Computed values

When Ca₃Ag₃PSb₂ in P-62m is calculated with PBEsol, the K0 is 63 GPa.